Task: estimate the r²SCAN on r²SCAN+rVV10 geometries result for a surface Si atom (bonded to H and 2 Si, and to Sn of the adsorbate; 1.6 Å below the adsorbate-free surface's top heavy atom) beside reacted SnCl4 (split into Cl3Sn (on Si) and Cl (on Si)) on Si(100)-(2×1), with one OH and one H on each dimer, and every OH on the same side of the row (coverage 0.85 per nm²) (remark: the surface is metastable, as it has a lower form; other products may be lower).
Answer: Bader charge of Si (ground state) 0.58 e and Bader charge of Si (with the core hole, counting its charge) -0.47 e

Q: What does r²SCAN give for vacancy-mediated migration of germanium in vanadium aluminum carbide in P6_3/mmc (substitutional on the Al site, paired with V_Al)?
A: The magnetic moment of Ge (at the transition state) is 0 μB, the relaxation volume (at the transition state) is -0.5 Å³, the shortest Ge-V distance (at the transition state) is 2.66 Å and the shortest Ge-Al distance (at the transition state) is 2.85 Å.

Task: estimate the r²SCAN ΔSCF result for a Zn atom (neighbours O at 1.92, 1.97, 2.20 and 2.48 Å; H at 1.66 Å; nearest metal Zn at 2.75 Å; 1.66 Å from the defect) at an O vacancy holding one H (charge +1; as H on metal; the missing O was bonded to 5 Zn; nearest metals Zn at 1.9 Å, Zn at 2.0 Å, Zn at 2.1 Å, Zn at 2.4 Å and Zn at 2.5 Å) in a-In-Zn-O (cation ratio In:Zn = 1:2) (remark: not checked against measurements; a learned potential made the glass; without the cell's charged background, about 0.2 eV higher per unit of positive charge).
Answer: core-level Zn 2p binding-energy shift (relative to its element's mean in the defect-free film) 0.26 eV

Task: estimate the HISS result for a vacant O site with 2 N occupying 2 adjacent O sites, near the amorphous La2O3/amorphous SiO2 interface (distance from interface 1 into the amorphous La2O3: 0.5 Å) (remark: one site in one model; a metastable level in HSE06; the same calculation in HSE06 missed its lab check).
Answer: transition level above valence band of amorphous La2O3 (+1/0) 1.29 eV

Task: estimate the r²SCAN result for a Ga atom (bonded to 5 O at 1.88 to 2.05 Å) in a-In-Ga-O (cation ratio In:Ga = 3:1) (defect-free quenched configuration #6) (remark: such values missed their lab check; a learned potential made the glass; the sign means little, as η is near 1).
Answer: quadrupole coupling C_Q of ⁷¹Ga -19.8 MHz and field-gradient asymmetry η 0.96

Q: What does HISS + one-dimensional multiphonon theory with HSE06 coupling give for P on Ge's site next to a vacancy of Si in zinc-blende SiGe in F-43m (an ordered alloy, net spin 2 μB at charge -1 and 1 μB at charge -2) (remark: the spin is unsure; from an extrapolated curve; such values missed their lab check badly, and real capture can be far faster)?
A: The direct multiphonon capture cross-section at 300 K (electron capture at charge -1) is 1.6e-16 cm².

Q: What does optB88-vdW//rev-vdW-DF2 give for cyclo[CCCCCHCH]* → CCCHCHCC* on the Si/Ti-terminated (0001) surface of Ti5Si3 (remark: not checked against measurements; the program warned about an electronic state)?
A: The reaction energy (each species adsorbed separately) is -0.50 eV.

Task: estimate the r²SCAN+rVV10//rev-vdW-DF2 result for Al(N(CH3)2)Cl2 adsorbed on Al/Cu-terminated η2-CuAl(001) (axes b < c < a) (remark: the same calculation in rev-vdW-DF2 missed its lab check on binding energies).
Answer: harmonic free energy of adsorption at 10 Pa (200 °C) -1.44 eV, harmonic free energy of adsorption at 10 Pa (300 °C) -1.15 eV and harmonic free energy of adsorption at 10 Pa (400 °C) -0.87 eV